Calculated properties

r²SCAN+rVV10 run on α-cristobalite SiO2(101) with 4.9 single silanols per nm², reaction O-Ni(dmamp)* + H2O → O-Ni(OH)* + Hdmamp (co-reactant's ligand exchange; following O-H* + Ni(dmamp)2 → O-Ni(dmamp)* + Hdmamp; the grafted Ni is bonded to one O and one OH of the surface; dmamp = 1-dimethylamino-2-methyl-2-propoxo), 1.63 nm² cell (remark: not checked against measurements; its electronic state is in doubt; the reference surface isn't in its lowest form; the reference surface relaxed to a lower form) finished: adsorption energy before reaction (negative if bound) = -0.47 eV, reaction energy (from the separated reactants to the separated products) = 1.36 eV, reaction energy (from the separated reactants to the separated products, at the best site found) = 1.08 eV, reaction energy (from the separated reactants to the adsorbed products, before desorption) = -0.24 eV